{"formula": "Al3Sc", "case": "open step along [11-2] on the (111) surface, L12 structure, unreconstructed, one layer high, from the vicinal (243) surface with terraces 8.6 Å wide, second lowest-energy edge termination in PBEsol at midway chemical potentials, whose least coordinated atom is Al with 6 neighbours, with 0.33 fewer Sc atoms per period than the crystal and its terraces would have", "xc": "PBEsol", "remark": "such dipoles came out smaller than the few measured ones", "electric dipole moment of one repeat length of step (positive for work function change ΔΦ < 0) [D]": 0.017}
{"formula": "monoclinic HfZrO4 (HZO)", "sg": "P21, no. 4", "case": "point defect Au_Zr, ordered alloy", "xc": "HSE06", "remark": "spin-orbit coupling matters here, and is left out; less sure for a partly filled d or f shell; the host's gap may be too narrow", "(-/2-) level relative to the valence band maximum [eV]": 2.96, "(-/2-) level's depth below the conduction band minimum [eV]": 2.78, "(2-/3-) level relative to the valence band maximum [eV]": 3.48, "(2-/3-) level's depth below the conduction band minimum [eV]": 2.27}
{"formula": "one Ar atom on free-standing monolayer 1H-MoS2 with one Mo vacancy", "xc": "HSE06-D3(BJ) on r2SCAN+rVV10 geometries", "remark": "r2SCAN+rVV10 missed its lab check on the few such cases measured; a lower site may be missing; partly strain, at r2SCAN+rVV10's lattice constant", "energy barrier E_b for crossing the membrane from the physisorption well [eV]": 3.85}
{"formula": "MoOCl4 on amorphous Al2O3 with 7.2 OH/nm²", "case": "associative (non-dissociative) adsorption at 0.90 nm⁻²", "xc": "rev-vdW-DF2//r2SCAN+rVV10", "remark": "not checked against measurements; one small patch, and a learned potential made the glass; the surface is metastable, as it has a lower form", "energy of adsorption, negative when adsorption is favorable [eV]": -1.37}
{"formula": "monoclinic hafnium oxide", "case": "point defect La_Hf, N↑ − N↓ equivalent to 1 μB at q = 0 and 0 μB at q = -1", "xc": "HISS", "remark": "such values missed their lab check", "E_em for electron capture at q = 0 (vertical, if radiative) [eV]": 3.66}
{"formula": "isolated neutral Ne–Cs atom pair", "case": "lowest unrestricted SCF solution located", "xc": "scalar-relativistic r2SCAN", "⟨S²⟩(R = 0.2 Å)": 0.75, "⟨S²⟩(R = 0.25 Å)": 0.75, "⟨S²⟩(R = 0.3 Å)": 0.75, "⟨S²⟩(R = 0.4 Å)": 3.75, "⟨S²⟩(R = 0.45 Å)": 3.76, "⟨S²⟩(R = 0.5 Å)": 3.77}
{"formula": "the reaction CH3CH2CH2C* → CH3CH2CHC* + H* on Si-terminated Mo3Si(110)", "xc": "harmonic transition-state theory on optB88-vdW//rev-vdW-DF2", "remark": "the same calculation in rev-vdW-DF2 missed its lab check on barriers", "log10(k_f/s⁻¹) at 200 °C": 8.3, "log10(k_f/s⁻¹) at 300 °C": 9.1, "log10(k_f/s⁻¹) at 400 °C": 9.6, "log10 k_b (s⁻¹ per site, unit coverages) at 300 °C": 10.8}
{"formula": "the gas-phase dissociation RhCp(PH3)⁻ → Rh(PH3) + Cp⁻", "xc": "ωB97M-V//ωB97X-D3(BJ)", "remark": "not checked against measurements", "D(0 K) [eV]": 1.92}
{"formula": "the gas-phase dissociation BOCl → BO + Cl", "xc": "CCSD(T)//ωB97X-D3(BJ)", "remark": "not checked against measurements", "energy required to break the bond at T = 0 K [eV]": 5.07}
{"formula": "amorphous In-Ga-Zn oxide (In:Ga:Zn = 5:1:3)", "case": "In atom (neighbours O at 2.20, 2.23, 2.23, 2.25, 2.30 and 2.44 Å; H at 1.88 Å; nearest metal Zn at 3.08 Å; 1.88 Å from the defect) at interstitial H (charge -1; as H on metal; nearest metals In at 1.9 Å, In at 1.9 Å, In at 2.5 Å, In at 2.8 Å and Zn at 3.3 Å)", "xc": "HSE06 on r2SCAN geometries", "remark": "such values missed their lab check, which had only other elements; a learned potential made the glass; usually not the lowest form at this charge", "¹¹⁵In quadrupolar coupling constant C_Q [MHz]": -168, "η_Q": 0.43}
{"formula": "the reaction CH3N(CH)CH3* → CH3N(C)CH3* + H* on Ru(0001)", "xc": "harmonic transition-state theory on optB88-vdW//rev-vdW-DF2", "remark": "the same calculation in rev-vdW-DF2 missed its lab check on barriers", "log10(k_f/s⁻¹) at 200 °C": 12.8, "log10(k_f/s⁻¹) at 300 °C": 12.9, "log10(k_f/s⁻¹) at 400 °C": 13.0, "log10 k_b (s⁻¹ per site, unit coverages) at 300 °C": 6.5}
{"formula": "gas-phase dissociative electron attachment e⁻ + ZrMeCl2 → ZrCl2⁻ + CH3", "xc": "PBE0-D3(BJ)//ωB97X-D3(BJ)", "remark": "not checked against measurements", "minimum energy thermochemically required for the reaction at 0 K [eV]": 1.82}
{"formula": "clean C54-TiSi2(001)", "case": "reaction Si(nPr)(OMe)3 → Si(nPr)(OMe)2* + OMe* (Si(nPr)(OMe)3 = trimethoxy(propyl)silane), 1.57 nm² slab cell, gas phase at 10 Pa", "xc": "transition-state theory on r2SCAN+rVV10", "remark": "this method missed its lab check on sticking probabilities; a lower, reacted state exists; includes a rearrangement of the surface; other bonds change too; the product can fall back, so it assumes a further step that takes 1 s; the slab has a lower form", "log10 of the net rate per site in s⁻¹ at 150 °C, ignoring competing reactions": 0.0, "log10 of the net rate per site in s⁻¹ at 250 °C, ignoring competing reactions": 0.2, "log10 of the net rate per site in s⁻¹ at 350 °C, ignoring competing reactions": 0.2, "log10 of the net rate per site in s⁻¹ at 450 °C, ignoring competing reactions": -1.4}
{"formula": "reactant adduct in the vapor-phase ligand-exchange step MoCl5 + Al(CH3)3 → Mo(CH3)Cl4 + Al(CH3)2Cl", "case": "doublet state", "xc": "ωB97M-V//ωB97X-D3(BJ)", "remark": "not checked against measurements", "enthalpy minus the summed enthalpies of the isolated reactants, all at 298 K [kJ mol⁻¹]": -33.4}
{"formula": "the gas-phase abstraction Si(CH3)3(N(CH3)2) + CH3 → Si(CH2)(CH3)2(N(CH3)2) + CH4", "xc": "transition-state theory with Eckart tunneling on PBE0-D3(BJ)//ωB97X-D3(BJ)", "log10 of the high-pressure-limit rate constant (cm³ molecule⁻¹ s⁻¹) at 100 °C": -17.3, "log10 of the high-pressure-limit rate constant (cm³ molecule⁻¹ s⁻¹) at 200 °C": -16.5, "log10 of the high-pressure-limit rate constant (cm³ molecule⁻¹ s⁻¹) at 300 °C": -16.0, "log10 of the high-pressure-limit rate constant (cm³ molecule⁻¹ s⁻¹) at 400 °C": -15.5}
{"formula": "surface reaction Al(CH2CHCH2)(CH3)_ads → Al(CH2CHCH2)_ads + CH3_ads at the Al/Rh-terminated (110) surface of RhAl", "xc": "rev-vdW-DF2", "TS Al···C distance (bond cleavage) [Å]": 2.71, "imaginary frequency of the transition state (magnitude, rigid slab) [cm^-1]": 144, "net charge on the adsorbate at the saddle point (Bader partitioning) [e]": 0.41, "ZPE(TS) − ZPE(reactant state) [eV]": -0.03}